Formula  Space group  Functional  Result  experiment
beta-titanium trichloride  -  r²SCAN+rVV10  mass density 2.69 g/cm^3; energy above the convex hull of competing phases -77 meV/atom; E_coh per atom 4.19 eV atom⁻¹  TiCl3 (hexagonal): density 2.64 g/cm³ (298 K); TiCl3 (phase not stated): cohesive energy 3.93 eV per atom (heats of formation)
ThAl3  P63/mmc  r2SCAN meta-GGA  mass density 6.13 g/cm^3; energy above the convex hull of competing phases -35 meV/atom; E_coh per atom 4.61 eV atom⁻¹; N(E_F) 0.55 per eV per atom  density 6.14 g/cm³ (hexagonal, powder, experimental density; X-ray density is identical)
delafossite CuCoO2  R-3m  DFT (PBE)  mass density 6.34 g/cm^3; energy above the convex hull of competing phases -35 meV/atom; E_coh per atom 4.57 eV atom⁻¹  -
tetragonal TiVO4  I41md  r²SCAN+U  mass density 4.45 g/cm^3; energy above the convex hull of competing phases 17 meV/atom  -